Calculated properties

According to HISS, Ge replacing In, plus added H, near the interface of an amorphous HfO2 layer on amorphous In2O3 (3.1 Å into the a-In2O3 from interface 1) (remark: one site in one model; shallow levels aren't counted) has an energetically favored charge state with the Fermi level at the top of the valence band of amorphous In2O3 of 4 e and a defect charge state with the Fermi level at the conduction band edge of amorphous In2O3 of 2 e.